## SiC (P63mc), single Shockley stacking fault (3,1) on (0001), 4H polytype, Zhdanov numbers counted towards the Si face, under 2% compressive biaxial strain in the plane
HSE06 on r2SCAN geometries results
remark: not checked against measurements
fault energy per unit area: 15.6 mJ/m²

## gallium(III) antimonide (F-43m), (111) lamella of four hexagonal-stacked layers, upper and lower faces combined
PBEsol on r2SCAN geometries results
remark: not checked against measurements
fault energy per unit area: 93.4 mJ/m²